Calculated properties

| Formula | Space group | Method | Result |
|---|---|---|---|
| Mg3CoCl8 | R-3m, #166 | r2SCAN+U+rVV10 shifted to the HSE06 gap | onset of direct absorption at 1 per μm 5.06 eV; theoretical onset above band gap 0.65 eV; onset of direct absorption at 10 per μm 5.93 eV; direct absorption at 589 nm 0.00 per μm; efficiency of an ideal solar cell 0.5 μm thick by direct absorption 0.0 % |
| Sc2Cu2Sn | P4/mbm | r2SCAN | colour CIELAB (L*) 77; colour CIELAB (a*) 0.00; colour CIELAB (b*) 2; colour CIELAB (C*) 2 |
| BaSnVF6 | P1, #1 | r2SCAN+U | distance to the next valence band of its spin 0.03 eV; distance to the valence top of the other spin 2.69 eV |
| K2NaCo(NO2)6 | Fm-3 | HSE06 | theoretical least direct gap 4.47 eV; theoretical band gap with spin-orbit coupling 4.36 eV |
| NaUO2Br2 | Amm2, #38 | HSE06 | sizes of the largest moments within atomic spheres (U) 0.89 μB |
| Hf2MoCo3 | P63/mmc | r2SCAN | net magnetic moment 0.00 μB/atom |
| Hg2PuF8 | C2, #5 | r2SCAN | nearest neighbours (Pu–F) 2.18 Å; nearest neighbours (Hg–F) 2.21 Å |
| Y2MgCBi | P4/mmm | r2SCAN | bulk modulus 81 GPa |
| Ca4AuZn | P4/mmm, #123 | r2SCAN | elastic constant (C11) 56.4 GPa; elastic constant (C12) 19.3 GPa; elastic constant (C13) 19.0 GPa; elastic constant (C33) 42.0 GPa; elastic constant (C44) 15.8 GPa; elastic constant (C66) 17.2 GPa |
| La2Rh5B4 | Fmmm, #69 | r2SCAN | field gradient Vzz (La) -21.1 ×10²¹ V/m²; field gradient's asymmetry (La) 0.96; quadrupole coupling size (La) 105 MHz; highest NQR line (La) 20.3 MHz; field gradient Vzz (B) 0.53 ×10²¹ V/m²; field gradient's asymmetry (B) 0.67 |
| LaPt2GaAl | I-4m2, #119 | r2SCAN | colour CIELAB (L*) 78; colour CIELAB (a*) 7; colour CIELAB (b*) 18; colour CIELAB (C*) 19 |
| Nb3Mn5Co3Al | P3m1, #156 | r2SCAN | net magnetic moment 0.00 μB/atom |
| LaZr9O20 | P1 | r2SCAN | energy above hull 80 meV/atom; cohesive energy 7.34 eV/atom; density 5.97 g/cm³ |
| NaEu2AlP3 | C2/m, #12 | r2SCAN | states at the Fermi level per eV per atom of its element (Eu 5d) 0.079; states at the Fermi level per eV per atom of its element (Eu 4f) 0.97; states at the Fermi level per eV per atom of its element (Al 3p) 0.013; states at the Fermi level per eV per atom of its element (P 3p) 0.067 |
| In3OCl7 | P3m1 | r2SCAN+rVV10 shifted to the HSE06 gap | refractive index at 589 nm (across c) 1.92; refractive index at 589 nm (along c) 1.88 |
| Mg6Rh2Ir | P-3m1 | r2SCAN | width of hyperbolic range 0.00 eV; mean interband ε2 from 800 to 2500 nm 32 |
| Y2Zn3Ga | Pmm2, #25 | r2SCAN | states at the Fermi level 0.57 per eV per atom |
| Ag4AuGa3 | I4/mmm, #139 | r2SCAN | theoretical band gap with spin-orbit coupling 0.00 eV |
| Ba2SrPd4Sb3 | P-4m2, #115 | r2SCAN+rVV10 | interband ε2 (3 eV) 10; interband ε2 (5 eV) 6.9 |
| Na4RhPu3S8 | R-3m, #166 | r2SCAN | net magnetic moment 0.94 μB/atom |
| K2CaCuCl5 | Cmc2_1, #36 | r2SCAN+rVV10 | volume 25.1 Å³/atom |
| half-Heusler HfRuSb | - | r2SCAN | plasma frequency 4.18 eV; rms Fermi velocity 3.57 ×10⁵ m/s; resistivity times mean free path 10.5 ×10⁻¹⁶ Ω m² |
| γ-Cu3Sn | Fm-3m, #225 | r2SCAN | permittivity at 633 nm (ε1) 4.3; permittivity at 633 nm (ε2) 27 |
| K3MnIn3Br8 | R-3m, #166 | HSE06 | theoretical least direct gap 3.71 eV |
| MgFeP2O7 | P-1, #2 | r2SCAN+U | mean Bader basin volume (Mg) 4.8 Å³; mean Bader basin volume (Fe) 10.8 Å³; mean Bader basin volume (P) 2.7 Å³; mean Bader basin volume (O) 14.3 Å³ |
| Ti5TaAl4 | P4/mmm | r2SCAN | interband ε2 (3 eV) 13; interband ε2 (5 eV) 8.2 |
| CoIr | R-3m, #166 | r2SCAN | electrons per atom (filled shells, Co 3d) 7.7; band centre from the Fermi level (filled shells, Co 3d) -2.66 eV; electrons per atom (filled shells, Ir 5d) 8.0; band centre from the Fermi level (filled shells, Ir 5d) -3.75 eV |
| TaFe2B2 | P21/m | r2SCAN | states at the Fermi level 0.47 per eV per atom |
| YMg11Ni | C2/m, #12 | r2SCAN | mean Bader charge (Y) 1.36 e; mean Bader charge (Mg) 0.82 e; mean Bader charge (Ni) -6.37 e |
| HgSbI | C2/m, #12 | r2SCAN+rVV10 | mean Bader basin volume (Hg) 28.3 Å³; mean Bader basin volume (Sb) 35.0 Å³; mean Bader basin volume (I) 42.3 Å³ |
| FePdOTe | P4/nmm | r2SCAN | nearest neighbours (Fe–O) 2.02 Å; nearest neighbours (Fe–Pd) 2.62 Å; nearest neighbours (Pd–Te) 2.73 Å |
| SrYAuSe3 | Cmcm, #63 | r2SCAN + SOC | valence spin splitting 0.00 meV; valence spin splitting coefficient α 0.00 eV Å; conduction spin splitting 0.00 meV; conduction spin splitting coefficient α 0.00 eV Å |